Computed values

| crystal | symmetry | system | method | remark | arsenic-75 quadrupolar coupling constant C_Q [MHz] | electric field gradient asymmetry parameter | ∫(ρ↑ − ρ↓) dV over the atom's Voronoi cell [electrons] | s contribution to the site's PAW-sphere spin magnetisation [electrons] | N_p↑ − N_p↓ in the atom's PAW sphere [electrons] |
|---|---|---|---|---|---|---|---|---|---|
| zinc-blende GaAs | F-43m | Ga on As's site next to Ga on As's site, charge -1, spin 1/2, about C1 symmetry, nucleus: As with 4 Ga at 2.45 to 2.47 Å, 3.99 Å from the atom with the most spin | HSE | sensitive to the k-mesh | -10.9 | 0.50 | 0.036 | 0.001 | 0.021 |